Simulation summary

[PBEsol] Mo3AlGa2Sb3 in Fmm2, (100) in-plane biaxial strain of -0.8%: volume = 16.7 Å³ per atom
[r2SCAN] AgHg2InS4 in Cm: volume = 25.4 Å³ per atom
[PBEsol] Hg2Zn3S2Te3 in R3m, (10-10) in-plane biaxial strain of +1%: volume = 27.0 Å³ per atom
[r2SCAN] Sn3Sb2 in P-3m1: volume = 30.7 Å³ per atom